* Cl4 Li2 V1 in Cmmm: r2SCAN+U C11 45.6 GPa, C12 16.2 GPa, C13 11.8 GPa, C22 47.6 GPa, C23 14.8 GPa, C33 66.4 GPa
* Ba5 O10 Ru2 in C2221: r²SCAN hole effective mass along c 14 m0, hole effective mass along b 15 m0, m_h* along a 32 m0
* Ir3 Mg2 Sn1 in Cmmm: r²SCAN Drude plasma energy ħΩ_p 5.69 eV, r.m.s. Fermi speed 9.85 ×10⁵ m/s, electrical resistivity times electron MFP 15.4 ×10⁻¹⁶ Ω m², plasma frequency along the direction where it is lowest 5.43 eV, maximum Drude plasma frequency 5.94 eV, ρ × λ (best axis) 13.8 ×10⁻¹⁶ Ω m²
* H8 I6 N2 Re1 in P4/mnc: r2SCAN+rVV10 average electron effective mass 1.10 m0
* CuAu-ordered InGaP2 in P-4m2: HSE06 theoretical bandgap energy 1.76 eV [expt.: InGaP2 (phase not stated): band gap = 1.83 eV (p-type)]
* V1 Zn1 in P4/mmm: r²SCAN CIELAB lightness L* 78, CIE 1976 a* coordinate 0.00, b* (CIELAB color) -7, C* 7
* Cs1 Hg1 Na1 Se1 in P4/nmm: r2SCAN+rVV10 hole effective mass in the ab plane 1.4 m0
* Ca1 O2 S1 Sn1 in P4mm: r2SCAN shifted to the HSE06 gap long-wavelength limit of the optical refractive index n_∞ 2.08, high-frequency dielectric constant 4.32, real refractive index (589 nm) 2.18, birefringence in the long-wavelength limit 0.189, Δn at 589 nm 0.241, direct-transition absorption onset at α = 1 × 10⁴ cm⁻¹ 2.37 eV
* SrCuSF in P4/nmm: r²SCAN electron DOS effective mass 0.37 m0, electron effective density of states (Nc) at room temperature 5.5e+18 cm⁻³, energy separation to the next conduction band 0.49 eV, effective mass of a hole (m*_h) 1.4 m0, density of states effective mass of holes 4.6 m0, VB effective density of states at room temperature 2.5e+20 cm⁻³
* Al2 Pt3 in I4/mmm: r²SCAN E_form -0.91 eV atom⁻¹
* C6H5NO5S in P-1: r2SCAN+rVV10 shifted to the HSE06 gap direct-transition absorption onset at α = 1 × 10⁴ cm⁻¹ 4.81 eV, theoretical offset of the absorption onset above the band gap 0.04 eV, direct-transition absorption onset at α = 10 × 10⁴ cm⁻¹ 5.10 eV, optical absorption coefficient for vertical transitions at a wavelength of 589 nm 0.00 per μm, ideal solar cell efficiency for a 0.5 μm thick absorber with direct absorption only 0.0 %
* RbIr(PO4)2 in R-3: r²SCAN magnetization M 0.17 μB/atom
* Pd3 Pt3 Rh2 in Immm: r²SCAN per-atom electron population of the occupied Rh(4d) states 8.1, rhodium 4d band centre (filled states only, Fermi level at zero) -2.80 eV, per-atom electron population of the occupied Pd(4d) states 9.2, palladium 4d band centre (filled states only, Fermi level at zero) -2.97 eV, per-atom electron population of the occupied Pt(5d) states 8.9, platinum 5d band centre (filled states only, Fermi level at zero) -3.23 eV
* Ac1 Cd1 I1 O6 in P312: HSE06 theoretical direct gap E_g^dir 3.93 eV, theoretical band gap with SOC 3.82 eV, theoretical minimum vertical band gap in the presence of SOC 3.90 eV
* O9 Ta2 Zn4 in Pbcn: r²SCAN NN Ta–O separation 1.85 Å, NN Zn–O separation 1.98 Å
* Ag6 F1 S2 in C2/m: r²SCAN imaginary part of the dielectric constant due to interband transitions at 0.5 eV 1.0, imaginary part of the dielectric constant due to interband transitions at 0.75 eV 1.4, imaginary part of the dielectric constant due to interband transitions at 1 eV 4.1, imaginary part of the dielectric constant due to interband transitions at 1.25 eV 5.6, imaginary part of the dielectric constant due to interband transitions at 1.5 eV 7.9, imaginary part of the dielectric constant due to interband transitions at 2 eV 7.0